Formula & Symmetry & Functional & Result \\
\hline
zinc monoarsenide (ZnAs) & Imm2 & r2SCAN meta-GGA & mean Bader charge (Zn) 0.55 e; mean Bader charge (As) -0.55 e \\
NbNi$_{12}$Ge$_{3}$ & P4/mmm & r2SCAN meta-GGA & mean Bader charge (Nb) 1.29 e; mean Bader charge (Ni) -0.15 e; mean Bader charge (Ge) 0.19 e \\
HfTiCoIr & F-43m & r2SCAN meta-GGA & mean Bader charge (Hf) 1.62 e; mean Bader charge (Ti) 1.45 e; mean Bader charge (Co) -0.66 e; mean Bader charge (Ir) -2.42 e \\
C13H9F4I2NOS & P21 & r2SCAN+rVV10 & mean Bader charge (C) 0.14 e; mean Bader charge (H) 0.14 e; mean Bader charge (O) -1.35 e; mean Bader charge (N) -1.38 e; mean Bader charge (S) 1.81 e; mean Bader charge (I) 0.29 e \\
NaPdAlF$_{6}$ & P-31c & r2SCAN meta-GGA & mean Bader charge (Na) 0.92 e; mean Bader charge (Pd) 1.32 e; mean Bader charge (Al) 2.63 e; mean Bader charge (F) -0.81 e \\
Rb2Li2CoO4 & P-1 & r2SCAN+U & mean Bader charge (Rb) 0.84 e; mean Bader charge (Li) 0.88 e; mean Bader charge (Co) 1.66 e; mean Bader charge (O) -1.28 e \\
C$_{21}$H$_{15}$BiO$_{6}$ & R3 & r2SCAN+rVV10 & mean Bader charge (H) 0.07 e; mean Bader charge (C) 0.21 e; mean Bader charge (Bi) 2.03 e; mean Bader charge (O) -1.24 e \\
TlCuF$_{5}$ & C2/c & r2SCAN+U & mean Bader charge (Tl) 1.96 e; mean Bader charge (Cu) 1.50 e; mean Bader charge (F) -0.69 e \\